DFT results

At the HSE level, a boron interstitial defect (B_{i}) in fluorite CaF2 shows a distance from the B atom to its nearest neighbour, F (charge +3) of 1.38 Å, a distance from the B atom to its nearest neighbour, F (charge +1) of 1.44 Å, a distance from the B atom to its nearest neighbour, F (charge 0) of 1.44 Å, a distance from the B atom to its nearest neighbour, F (charge -1) of 1.47 Å and a distance from the B atom to its nearest neighbour, Ca (charge -3) of 2.30 Å.